Computed values

When a (0001) film of Li (about 15 Å thick, with Mn for the outermost Li) is calculated with AM05, the net moment is 1.40 μB per atom.